Calculated properties

Crystal  Theory  Minimum distance across the interface d_min [Å]  Interface dipole potential step ΔV [eV]
R-3m Pt2Te3(0001) on Cmc21 Cs2Se3(110)  r²SCAN+rVV10  3.17  0.98